Q: What does ωB97M-V/SMD//B3LYP-D4 give for the intermediate in the aqueous cleavage of the Ti-N bond of Ti(OOH)(OH)2-NHTi(OH)3 (a cluster model of titanium nitride in peroxide) by HF (3 further explicit waters, etchant at 1 mol/L, a path on which the metal first binds the new group; at this point: with the bond whole and a new group other than water on the metal)?
A: The Wiberg bond index of the Ti–N bond to the leaving group is 0.52 and the Ti-F WBO (newly formed bond) is 0.61.